DFT results

formula & system & theory & remark & nuclear quadrupole coupling constant C_Q of ¹⁷O [MHz] \\
\hline
amorphous InGaZnO$_4$ with a low mass density of 5.53 g cm⁻³ & O atom (bonded to 2 In and 2 Zn at 1.95 to 2.28 Å), undefected host, quenched structure no. 8 & r2SCAN with semicore states & such values missed their lab check; a learned potential made the glass & 2.94 \\